r2SCAN predicts that Mo substituting for Al in Al2O3 (space group Pbcn) (6.25% Mo) (remark: doubtful: the cell isn't fully relaxed) has a total magnetization of the cell of 3 Bohr magnetons and a highest spin moment of any atom of 1.827 Bohr magnetons.

r2SCAN predicts that Ti substituting for Ca (TiCa) in scheelite-type CaMoO₄ (substitution level 1/4) has a total magnetization of the cell of 2 Bohr magnetons and a highest spin moment of any atom of 1.207 Bohr magnetons.

optB88-vdW predicts that Mg substituting for Ag in AgC2N3 (space group Pnma) (1 in 8) (remark: doubtful) has a total magnetization of the cell of 0.000 Bohr magnetons and a highest spin moment of any atom of 0.000 Bohr magnetons.

PBEsol gives a neutral Sc vacancy (site 1 of 2) in YScAlN3 (space group P3m1) (48-atom cell) (remark: doubtful: the moment doesn't fit the electron count, so bands are partly filled on this k-mesh) a total magnetization of the cell of 1.504 Bohr magnetons and a highest spin moment of any atom of 0.200 Bohr magnetons.

r2SCAN+D3(BJ) gives a neutral As vacancy defect (VAs) (site 1 of 5) in As5 Ga8 P3 (space group R3m) (simulation box of 48 atoms) (remark: doubtful) a total magnetization of the cell of 1 Bohr magnetons and a highest spin moment of any atom of 0.117 Bohr magnetons.

PBEsol gives a neutral W vacancy defect (VW) in F1 In1 O4 W1 (space group C2/m) (simulation box of 42 atoms) a total magnetization of the cell of 6 Bohr magnetons.

PBEsol gives a neutral Se vacancy defect (VSe) (site 2 of 2) in Hf5 S8 Se2 (space group P3m1) (simulation box of 45 atoms) (remark: doubtful: the moment doesn't fit the electron count, so bands are partly filled on this k-mesh) a total magnetization of the cell of 1.238 Bohr magnetons and a highest spin moment of any atom of 0.397 Bohr magnetons.

r2SCAN gives Mn substituting for Ta (MnTa) in P1 Ta1 (space group I4₁md) (10% Mn-doped) (remark: doubtful: the moment doesn't fit the electron count, so bands are partly filled on this k-mesh) a total magnetization of the cell of 2.311 Bohr magnetons and a highest spin moment of any atom of 3.334 Bohr magnetons.